DFT results

Q: What does r2SCAN+rVV10 give for a free-standing (100) film of 8 cation layers cut from tetragonal (P42/nmc) ZrO2 (indexed on a 3.6 × 3.6 × 5.2 Å cell, 2×1 cell, bare) (remark: not checked against measurements; it may have no barrier to the lower form; only metastable)?
A: The mean cation Bader charge in cation layer 7 (counted from the face with the higher vacuum level) is 2.66 e and the mean cation Bader charge in cation layer 8 (counted from the face with the higher vacuum level) is 2.61 e.

Task: estimate the r2SCAN+rVV10 result for a free-standing (011) slab of polar orthorhombic (Pca21) Hf0.5Zr0.5O2 with 8 cation layers (polar axis c, Hf and Zr in alternate planes, with 1 × (O added as a peroxide) on each face per 37 Å² cell, faces named by its polarization as cut) (remark: not checked against measurements; the film left that phase as it relaxed, and what it became depends on the search).
Answer: mean cation Bader charge in cation layer 7 (counted from the polarization's positive face) 2.65 e and mean cation Bader charge in cation layer 8 (counted from the polarization's positive face) 2.61 e